First-principles data

Task: estimate the RPBE//rev-vdW-DF2 result for *SiFN(CH3)2 → *SiN(CH3)2 + *F on t-MoSi2(112) (tetragonal phase, Si-terminated) (remark: the surface itself rearranges).
Answer: activation barrier from the adsorbed reactant 0.78 eV

Task: estimate the r2SCAN+rVV10//rev-vdW-DF2 result for the reaction Ru(EtCp)(dmpd)* → Ru(dmpd)* + (EtCp)* on Ru(0001) precovered with 3.8 NH per nm² (1.59 nm² cell, dmpd: 2,4-dimethylpentadienyl) (remark: the same calculation in rev-vdW-DF2 missed its lab check on clean surfaces' barriers; the saddle is mainly another motion than the bond's breaking).
Answer: activation barrier from the adsorbed reactant 1.19 eV

Q: What does RPBE//rev-vdW-DF2 give for the breakup of surface-bound CH3CHCH2 into surface-bound CH3CHCH and H fragments on (021)-oriented, Si-terminated C49 TiSi2 (crystal axes chosen so that a < c < b) (remark: the barrier may be too low, as DFT didn't follow the whole path)?
A: The activation barrier from the adsorbed reactant is 1.02 eV and the energy of the transition state relative to the gas-phase reactant is 0.73 eV.

Task: estimate the RPBE//rev-vdW-DF2 result for IrF5* → IrF4* + F* on Ir(111) (remark: further bonds break past the saddle).
Answer: activation barrier from the adsorbed reactant 0.43 eV